Computed values

## fluorinated ZnO(10-10) (wurtzite) with F at 11.9 per nm², surface Zn atom (bonded to 2 O and 2 F, and to F of the adsorbate; 2.7 Å below the adsorbate-free surface's top heavy atom) beside reacted ClF3 (split into ClF2 (on O and Zn) and F (on Zn)), coverage 0.75 per nm²
HSE06 ΔSCF on r²SCAN+rVV10 geometries results
remark: its lab check passed, but had no case like this; the surface is metastable, as it has a lower form; other products may be lower
Zn 2p3/2 chemical shift referenced to the substrate's own Zn 2p3/2 line: 1.02 eV